Calculated properties

Crystal	Space group	System	Functional	CBM depth below vacuum [eV]
MgCd₂S₃ (magnesium cadmium sulfide)	Pmn2₁, #31	(100) slab, 4.1 Å thick	DFT (r2SCAN)	3.50